DFT results

crystal	system	theory	remark	result
a 2-atom Mg cluster on Si(111), with one H on each top Si atom	lowest form found, unreacted with the surface	r²SCAN+rVV10	this method missed its lab check	binding energy per atom against isolated adatoms (positive if bound) 0.11 eV; energy to detach one atom as an isolated adatom 0.21 eV; energy per atom relative to the bulk metal 1.60 eV; binding energy per atom against free atoms (positive if bound) 0.21 eV
Au_6 cluster on hydroxylated α-Al$_2$O$_3$(0001) with 15.3 bridging OH groups per nm²	best structure from the search, no reaction with the substrate	HSE06+D3(BJ)//r²SCAN+rVV10	the same calculation in r2SCAN+rVV10 missed its lab check; a larger cell may hold a lower, longer shape; the flat form isn't level	binding energy per atom against isolated adatoms (positive if bound) 1.42 eV; binding energy per atom against free atoms (positive if bound) 2.20 eV; energy to split into adsorbed clusters of 4 and 2 atoms 1.24 eV
cluster of 4 Zn atoms on W(110)	best structure from the search, no reaction with the substrate	RPBE	the same calculation in r2SCAN+rVV10 missed its lab check	binding energy per atom against isolated adatoms (positive if bound) 0.10 eV; energy to detach one atom as an isolated adatom 0.18 eV; energy per atom relative to the bulk metal -0.50 eV; binding energy per atom against free atoms (positive if bound) 1.24 eV; energy to split into adsorbed clusters of 2 and 2 atoms 0.27 eV
Cu_5/1T-SnS$_2$ (monolayer)	best structure from the search, no reaction with the substrate	r²SCAN+rVV10	this method missed its lab check; rests on an intact structure that is metastable against reacting with the surface	binding energy per atom against isolated adatoms (positive if bound) -0.25 eV; energy to detach one atom as an isolated adatom 0.14 eV; energy per atom relative to the bulk metal 1.21 eV; binding energy per atom against free atoms (positive if bound) 2.92 eV
Al_3 cluster adsorbed on bare tetragonal W$_2$N(001) adopting the β-Mo$_2$N structure	best structure from the search, no reaction with the substrate	GGA-PBEsol	the same calculation in r2SCAN+rVV10 missed its lab check; the surface is metastable, as it has a lower form	binding energy per atom against isolated adatoms (positive if bound) 0.03 eV; energy to detach one atom as an isolated adatom 0.33 eV; energy per atom relative to the bulk metal -0.72 eV; binding energy per atom against free atoms (positive if bound) 4.53 eV
a 5-atom Rh cluster on Cu(100)	lowest form found, unreacted with the surface	GGA-PBEsol	the same calculation in r2SCAN+rVV10 missed its lab check	binding energy per atom against isolated adatoms (positive if bound) 0.69 eV; energy per atom relative to the bulk metal 1.12 eV; binding energy per atom against free atoms (positive if bound) 5.56 eV; energy to split into adsorbed clusters of 3 and 2 atoms 1.24 eV
a 6-atom Mo cluster on bare TiN(111), ending in Ti	lowest form found, unreacted with the surface	RPBE	the same calculation in r2SCAN+rVV10 missed its lab check; a larger cell may hold a lower, longer shape; the program warned about an electronic state; the slab's magnetism may be an artefact	binding energy per atom against isolated adatoms (positive if bound) 0.96 eV; energy to detach one atom as an isolated adatom 1.17 eV
a 6-atom Ti cluster on α-cristobalite SiO2(101) with 4.9 single silanols per nm²	lowest form found, unreacted with the surface	r²SCAN+rVV10	this method missed its lab check; may include a change of the surface itself; rests on an intact structure that is metastable against reacting with the surface	binding energy per atom against isolated adatoms (positive if bound) 1.96 eV; energy to detach one atom as an isolated adatom 2.43 eV; energy per atom relative to the bulk metal 1.97 eV; binding energy per atom against free atoms (positive if bound) 2.91 eV; energy to split into adsorbed clusters of 4 and 2 atoms 2.57 eV; energy to split into adsorbed clusters of 3 and 3 atoms 3.73 eV